DFT results

r2SCAN shifted to the HSE06 gap predicts that AuCs2F8I [Immm] has an onset of direct absorption at 1 per μm of 6.15 eV, a theoretical onset above band gap of 2.82 eV, an onset of direct absorption at 10 per μm of 6.23 eV, a direct absorption at 589 nm of 0.00 per μm and an efficiency of an ideal solar cell 0.5 μm thick by direct absorption of 0.0 %.